First-principles data

r2SCAN+U predicts that TlMn2SnO6 (space group P1) has an average Bader volume of Tl of 15.9 Å3, an average Bader volume of Mn of 9.0 Å3, an average Bader volume of Sn of 10.5 Å3 and an average Bader volume of O of 12.8 Å3.
r2SCAN+U predicts that triclinic Cr₅O₉ (space group P1̄, no. 2) has an average Bader volume of Cr of 7.2 Å3 and an average Bader volume of O of 11.1 Å3.
r2SCAN gives monoclinic Ti₃Fe₄As₄ (space group Pm, no. 6) an average Bader volume of Ti of 10.4 Å3, an average Bader volume of Fe of 12.6 Å3 and an average Bader volume of As of 21.3 Å3.
r2SCAN gives monoclinic Sr₂Ir₂Ge₂B (space group C2/m, no. 12) an average Bader volume of Sr of 18.9 Å3, an average Bader volume of Ir of 25.9 Å3, an average Bader volume of Ge of 23.1 Å3 and an average Bader volume of B of 11.0 Å3.